monoclinic ZnNiGe2O6 in C2/c, #15 by r2SCAN+U => modulus of elasticity in shear 59.1 GPa, modulus of elasticity 153 GPa, Poisson's coefficient ν 0.30, ρ_calc 5.54 g/cm^3, incompressibility K 114 GPa, universal elastic anisotropy (A_U) 0.92
monoclinic CaY2Co in C2/m, #12 by DFT (r2SCAN) => modulus of elasticity in shear 18.5 GPa, modulus of elasticity 47.0 GPa, Poisson's coefficient ν 0.27, ρ_calc 3.95 g/cm^3, incompressibility K 33.2 GPa, universal elastic anisotropy (A_U) 0.29
LaIrGe2Si in I4mm by DFT (r2SCAN) => modulus of elasticity in shear 61.1 GPa, modulus of elasticity 156 GPa, Poisson's coefficient ν 0.28, ρ_calc 8.66 g/cm^3, incompressibility K 116 GPa, universal elastic anisotropy (A_U) 0.04
NbV4Ru5 in P4/mmm by DFT (r2SCAN) => modulus of elasticity in shear 97.4 GPa, modulus of elasticity 259 GPa, Poisson's coefficient ν 0.33, ρ_calc 9.58 g/cm^3, incompressibility K 252 GPa, universal elastic anisotropy (A_U) 0.05
orthorhombic Sc3Ni4Si4 in Immm, #71 by DFT (r2SCAN) => modulus of elasticity in shear 102 GPa, modulus of elasticity 249 GPa, Poisson's coefficient ν 0.23, ρ_calc 5.16 g/cm^3, incompressibility K 151 GPa, universal elastic anisotropy (A_U) 0.05
orthorhombic Cs2MnO4 in Pnma, #62 by r2SCAN+U => modulus of elasticity in shear 12.2 GPa, modulus of elasticity 31.6 GPa, Poisson's coefficient ν 0.29, ρ_calc 4.32 g/cm^3, incompressibility K 25.7 GPa, universal elastic anisotropy (A_U) 0.02
Fe2Ni2Pd3 in C2/m by DFT (r2SCAN) => modulus of elasticity in shear 64.0 GPa, modulus of elasticity 172 GPa, Poisson's coefficient ν 0.34, ρ_calc 9.96 g/cm^3, incompressibility K 183 GPa, universal elastic anisotropy (A_U) 1.2
tetragonal Cu4Au4Ga in I4/mmm, #139 by DFT (r2SCAN) => modulus of elasticity in shear 22.2 GPa, modulus of elasticity 63.5 GPa, Poisson's coefficient ν 0.43, ρ_calc 13.9 g/cm^3, incompressibility K 147 GPa, universal elastic anisotropy (A_U) 4.7
tetragonal MnCrGeO6 in P42nm, #102 by r2SCAN+U => modulus of elasticity in shear 126 GPa, modulus of elasticity 325 GPa, Poisson's coefficient ν 0.29, ρ_calc 5.44 g/cm^3, incompressibility K 250 GPa, universal elastic anisotropy (A_U) 1.4
tetragonal IrGa4Al in I4/mcm, #140 by DFT (r2SCAN) => modulus of elasticity in shear 38.6 GPa, modulus of elasticity 104 GPa, Poisson's coefficient ν 0.34, ρ_calc 8.30 g/cm^3, incompressibility K 107 GPa, universal elastic anisotropy (A_U) 2.6
tetragonal Ni4IrPt4 in I4/mmm, #139 by DFT (r2SCAN) => modulus of elasticity in shear 95.9 GPa, modulus of elasticity 254 GPa, Poisson's coefficient ν 0.33, ρ_calc 16.7 g/cm^3, incompressibility K 244 GPa, universal elastic anisotropy (A_U) 0.44
orthorhombic ZrZnAl in Imma, #74 by DFT (r2SCAN) => modulus of elasticity in shear 85.3 GPa, modulus of elasticity 206 GPa, Poisson's coefficient ν 0.21, ρ_calc 5.97 g/cm^3, incompressibility K 118 GPa, universal elastic anisotropy (A_U) 0.04
CrMnCoSi in F-43m by DFT (r2SCAN) => modulus of elasticity in shear 93.9 GPa, modulus of elasticity 232 GPa, Poisson's coefficient ν 0.23, ρ_calc 6.88 g/cm^3, incompressibility K 145 GPa, universal elastic anisotropy (A_U) 1.4
tetragonal CaPd8 in I4/mmm, #139 by DFT (r2SCAN) => modulus of elasticity in shear 45.7 GPa, modulus of elasticity 124 GPa, Poisson's coefficient ν 0.36, ρ_calc 10.4 g/cm^3, incompressibility K 145 GPa, universal elastic anisotropy (A_U) 1.5
monoclinic LaGaSe2 in C2, #5 by r2SCAN+rVV10 => modulus of elasticity in shear 39.2 GPa, modulus of elasticity 97.7 GPa, Poisson's coefficient ν 0.25, ρ_calc 6.18 g/cm^3, incompressibility K 63.9 GPa, universal elastic anisotropy (A_U) 0.37
trigonal ZrNi2P2 in P-3m1, #164 by DFT (r2SCAN) => modulus of elasticity in shear 79.0 GPa, modulus of elasticity 205 GPa, Poisson's coefficient ν 0.30, ρ_calc 6.28 g/cm^3, incompressibility K 169 GPa, universal elastic anisotropy (A_U) 0.20